Compound, Case, Method, Remark, Result
gas-phase CH3CH2I activation by Rh(CH2CHCH2)(CO)2 through oxidative addition to yield Rh(CH2CHCH2)(C2H5)I(CO)2, -, ωB97X-D3(BJ), -, "activation entropy at 298 K and 1 bar (from separated reactants, singlet path) -177.2 J/(mol K); zero-point contribution to the activation enthalpy (from separated reactants, singlet path) 0.4 kJ/mol"
gas-phase oxidative addition Ru(cymene) + NH3 → RuH(cymene)(NH2), cymene: p-cymene, ωB97X-D3(BJ) (ωB97X-V for some structures), -, "activation entropy at 298 K and 1 bar (from separated reactants, singlet path) -170.2 J/(mol K); zero-point contribution to the activation enthalpy (from separated reactants, singlet path) -0.3 kJ/mol"
the gas-phase silylation CrO2Cl2 + SiH4 → CrO2(SiH3)Cl + HCl, -, ωB97X-D3(BJ), -, "activation entropy at 298 K and 1 bar (from separated reactants, singlet path) -137.5 J/(mol K); zero-point contribution to the activation enthalpy (from separated reactants, singlet path) -2.6 kJ/mol"
gas-phase reaction of Rh(CH2CHCH2)3 with (CH3)2NNH2 to form Rh(CH3N(CH3)NH)(CH2CHCH2)2 by proton transfer and CH3CHCH2 elimination, -, ωB97X-D3(BJ), -, "activation entropy at 298 K and 1 bar (from separated reactants, singlet path) -201.6 J/(mol K); zero-point contribution to the activation enthalpy (from separated reactants, singlet path) -6.3 kJ/mol"
gas-phase protolysis MoOCl4 + (CH3)3CNH2 → MoO((CH3)3CNH)Cl3 + HCl, -, ωB97X-D3(BJ), -, "activation entropy at 298 K and 1 bar (from separated reactants, singlet path) -179.5 J/(mol K); zero-point contribution to the activation enthalpy (from separated reactants, singlet path) -8.9 kJ/mol"
gas-phase reaction Co(CH2CHCH2)(CO)3 + CH3OH → Co(CH3O)(CO)3 + CH3CHCH2, -, ωB97X-D3(BJ), -, "activation entropy at 298 K and 1 bar (from separated reactants, triplet path) -114.0 J/(mol K); zero-point contribution to the activation enthalpy (from separated reactants, triplet path) -21.1 kJ/mol"
gas-phase addition of H2O to MoO2Br2 to form MoO(OH)2Br2, -, ωB97X-D3(BJ), -, "activation entropy at 298 K and 1 bar (from separated reactants, singlet path) -152.1 J/(mol K); zero-point contribution to the activation enthalpy (from separated reactants, singlet path) -0.5 kJ/mol"
gas-phase reaction MoF5 + HI → MoF4I + HF, -, ωB97X-D3(BJ), -, "activation entropy at 298 K and 1 bar (from separated reactants, doublet path) -153.1 J/(mol K); zero-point contribution to the activation enthalpy (from separated reactants, doublet path) 1.3 kJ/mol"
gas-phase reaction Al(CH3)3 + HCOOH → Al(HCOO)(CH3)2 + CH4, -, ωB97X-D3(BJ), -, "activation entropy at 298 K and 1 bar (from separated reactants, singlet path) -179.5 J/(mol K); zero-point contribution to the activation enthalpy (from separated reactants, singlet path) -0.5 kJ/mol"
gas-phase NH3 activation by Ru(CH2CHCHCH2)(CO)2 through oxidative addition to yield RuH(CH2CHCHCH2)(NH2)(CO)2, -, ωB97X-D3(BJ), -, "activation entropy at 298 K and 1 bar (from separated reactants, singlet path) -154.6 J/(mol K); zero-point contribution to the activation enthalpy (from separated reactants, singlet path) -2.2 kJ/mol"
the gas-phase protolysis Rh(CH2CHCH2)3 + HI → Rh(CH2CHCH2)2I + CH3CHCH2, -, ωB97X-D3(BJ), -, "activation entropy at 298 K and 1 bar (from separated reactants, singlet path) -151.8 J/(mol K); zero-point contribution to the activation enthalpy (from separated reactants, singlet path) 2.9 kJ/mol"
gas-phase reaction SnCl4 + HI → SnCl3I + HCl, -, ωB97X-D3(BJ), -, "activation entropy at 298 K and 1 bar (from separated reactants, singlet path) -132.9 J/(mol K); zero-point contribution to the activation enthalpy (from separated reactants, singlet path) -2.5 kJ/mol"
gas-phase reaction CoCp(CO) + SiH3NHSiH3 → CoH(N(SiH3)2)Cp(CO), second reactant: a molecular model of an imide bridge; surface modeled: silicon nitride, ωB97X-D3(BJ), -, "activation entropy at 298 K and 1 bar (from separated reactants, triplet path) -178.3 J/(mol K); zero-point contribution to the activation enthalpy (from separated reactants, triplet path) -10.0 kJ/mol"
gas-phase reaction Zr(N(CH3)2)4 + SiH(NH2)3 → ZrH(N(CH3)2)3 + Si(NH2)3(N(CH3)2), second reactant: a molecular model of a hydride on nitride; surface modeled: silicon nitride, ωB97X-D3(BJ), "another of the model's groups binds in the highest saddle, which may lie too low", "activation entropy at 298 K and 1 bar (from separated reactants, singlet path) -241.3 J/(mol K); zero-point contribution to the activation enthalpy (from separated reactants, singlet path) 16.6 kJ/mol"
gas-phase reaction WCl5 + Si(NH2)4 → W(NH2)Cl4 + SiCl(NH2)3, second reactant: a molecular model of an amino group; surface modeled: silicon nitride, ωB97X-D3(BJ), "another of the model's groups binds in the highest saddle, which may lie too low", "activation entropy at 298 K and 1 bar (from separated reactants, doublet path) -205.5 J/(mol K); zero-point contribution to the activation enthalpy (from separated reactants, doublet path) 18.2 kJ/mol"
the gas-phase oxidative addition CuCl + HCl → CuHCl2, -, ωB97X-D3(BJ), -, "activation entropy at 298 K and 1 bar (from separated reactants, triplet path) -102.5 J/(mol K); zero-point contribution to the activation enthalpy (from separated reactants, triplet path) -6.4 kJ/mol"
exchange reaction BCl3(g) + Si2H6(g) → BHCl2(g) + SiH3SiH2Cl(g), -, ωB97X-D3(BJ), -, "activation entropy at 298 K and 1 bar (from separated reactants, singlet path) -151.9 J/(mol K); zero-point contribution to the activation enthalpy (from separated reactants, singlet path) 8.8 kJ/mol"
gas-phase reaction WF6 + Si(OH)(CH3)(OSiH3)2 → W(OSi(CH3)(OSiH3)2)F5 + HF, second reactant: a molecular model of a silanol beside a methyl; surface modeled: a low-k organosilicate, ωB97X-D3(BJ), -, "activation entropy at 298 K and 1 bar (from separated reactants, singlet path) -196.7 J/(mol K); zero-point contribution to the activation enthalpy (from separated reactants, singlet path) 0.2 kJ/mol"
gas-phase ligand exchange Ni(CH2CHCH2)Cp + SiH3N(CH3)2 → Ni(N(CH3)2)Cp + SiH3CH2CHCH2, -, ωB97X-D3(BJ), -, "activation entropy at 298 K and 1 bar (from separated reactants, triplet path) -187.0 J/(mol K); zero-point contribution to the activation enthalpy (from separated reactants, triplet path) 3.9 kJ/mol"
the gas-phase ligand exchange Ga(CH3)3 + SiH3N(CH3)2 → Ga(N(CH3)2)(CH3)2 + SiH3CH3, -, ωB97X-D3(BJ), -, "activation entropy at 298 K and 1 bar (from separated reactants, singlet path) -212.2 J/(mol K); zero-point contribution to the activation enthalpy (from separated reactants, singlet path) 12.0 kJ/mol"
gas-phase reaction MoOF4 + Si(NH2)(OSiH3)3 → Mo(OSi(OSiH3)3)(NH2)F4, second reactant: a molecular model of an amino group on oxide; surface modeled: silicon oxynitride, ωB97X-D3(BJ), -, "activation entropy at 298 K and 1 bar (from separated reactants, singlet path) -209.3 J/(mol K); zero-point contribution to the activation enthalpy (from separated reactants, singlet path) 5.5 kJ/mol"
gas-phase reaction SiBr4 + HCOOH → SiBr3OCHO + HBr, -, ωB97X-D3(BJ), -, "activation entropy at 298 K and 1 bar (from separated reactants, singlet path) -169.8 J/(mol K); zero-point contribution to the activation enthalpy (from separated reactants, singlet path) -4.7 kJ/mol"
the gas-phase silylation TiF4 + SiH4 → Ti(SiH3)F3 + HF, -, ωB97X-D3(BJ), -, "activation entropy at 298 K and 1 bar (from separated reactants, singlet path) -121.9 J/(mol K); zero-point contribution to the activation enthalpy (from separated reactants, singlet path) -1.4 kJ/mol"